Calculated properties

interstitial O near the interface of amorphous HfO2 on amorphous In2O3, 2.5 Å into the amorphous HfO2 from interface 1, bonded to 2 Hf + 1 O at charge +2, bonded to 3 Hf at charge -2 by TASK (remark: one site in one model; a metastable level in HSE06; the same calculation in HSE06 missed its lab check) -> transition level above valence band of amorphous In2O3 (+1/0) 0.17 eV